DFT results

Within r2SCAN+rVV10, Tl3LaY2S6 (#12) is found to have an electron effective mass for density of states calculations of 3.0 mₑ, a conduction band effective density of states Nc at 300 K of 1.3e+20 cm^-3, a spacing of the two lowest CBs of 0.02 eV, an effective mass of holes of 0.39 mₑ, a DOS effective mass m*_DOS (holes) of 0.42 mₑ and a VB effective density of states at 300 K of 6.9e+18 cm^-3.
Within r2SCAN+U, Ba2PuTcO6 (Fm-3m) is found to have a magnitude of e²qQ/h at the Tc site of 3.98 MHz, a highest-frequency Tc NQR line of 0.650 MHz, an oxygen electric field gradient (Vzz) of 3.82 ×10²¹ V/m², an O-site field-gradient asymmetry parameter of 0.09, a magnitude of e²qQ/h at the O site of 2.36 MHz and a highest-frequency O NQR line of 0.708 MHz.